Task: estimate the HSE06 result for the (100) facet of Hf4Rh3Ru (No. 139) (film thickness 6.8 Å) (remark: doubtful: it includes the strain energy of another functional's geometry).
Answer: specific surface energy 1.78 J/m2

Task: estimate the r2SCAN result for the neutral point defect V_Rb (site 2 of 2) in BiLi4Rb2Sb (No. 25) (cell size N_atoms = 32) (remark: doubtful).
Answer: M_tot per cell 0.499 μ_B and highest spin moment of any atom 0.048 μ_B

Task: estimate the BEEF-vdW result for the (10-10) facet of CuNb2Zn3 (No. 194) (film thickness 4.3 Å) (remark: doubtful: it includes the strain energy of another functional's geometry).
Answer: specific surface energy 1.70 J/m2

Task: estimate the rev-vdW-DF2 result for the neutral point defect V_Ga (site 4 of 6) in As4Ga6NP (No. 8) (cell size N_atoms = 36).
Answer: calculated energy gap between occupied and unoccupied states 0.000 eV

Task: estimate the TM result for the (110) facet of C2Hf4N3Zr (No. 12) (film thickness 9.1 Å).
Answer: work function 3.95 eV

Q: What does HSE06 give for the point defect Ta_Au in A15 AuTi3 (substituted fraction x = 1/8)?
A: The N(E) within ~0.4 eV of E_F is 0.769 states/eV per atom.

Q: What does r2SCAN give for a neutral P vacancy in CaPtP (P213) (24-atom cell)?
A: The avg. 1NN radial relaxation around the defect (+ outward, − inward) is -0.568 Å and the largest displacement of a host atom is 0.586 Å.

Task: estimate the HSE06 result for In2GaAl2Sb5 (I-4m2).
Answer: calculated energy band gap 1.00 eV

Task: estimate the HSEsol result for the (100) facet of CoIr2Ni (No. 119) (film thickness 7.2 Å).
Answer: calculated energy band gap 0.00 eV

Task: estimate the r2SCAN result for the (001) facet of LaO4Sb (No. 15) (film thickness 8.2 Å).
Answer: calculated minimum direct band gap 2.643 eV

Task: estimate the r2SCAN result for the (001) facet of aragonite CCaO3 (No. 62) (film thickness 7.9 Å).
Answer: calculated energy band gap 4.79 eV

Q: What does MACE-MPA-0 (machine-learned potential) give for Sn3SiSeO7 (C2)?
A: The formation energy per atom is -1.55 eV atom⁻¹.